[r2SCAN on r2SCAN+rVV10 geometries] dried non-crystalline SiO2 with strained, surface-exposed Si and free OH at an areal density of 1.4 nm⁻², O atom (in C5H9O2; bonded to C; accepting an H bond from O) of reacted tBuCOOH (split into C5H9O2 (on Si) and H (on O)), at a coverage of 0.69/nm² (remark: one small patch, and a learned potential made the glass; the surface is metastable, as it has a lower form; other products may be lower): O Bader charge (ground state) = -1.21 e, Bader charge of O with the core hole (hole charge included) = -0.69 e, Bader electrons gained by the adsorbate upon core-hole creation (overestimates the charge transfer) = 0.09
[r2SCAN on r2SCAN+rVV10 geometries] HfO2 (amorphous, 6.7 surface OH per nm²), O atom (in CHO2; bonded to C, and to Hf of the surface; one of 2 alike) of reacted HCOOH (split into CHO2 (on Hf) and H (on O)), at a coverage of 0.84/nm² (remark: one small patch, and a learned potential made the glass; other products may be lower): O Bader charge (ground state) = -1.25 e, Bader charge of O with the core hole (hole charge included) = -0.73 e, Bader electrons gained by the adsorbate upon core-hole creation (overestimates the charge transfer) = 0.20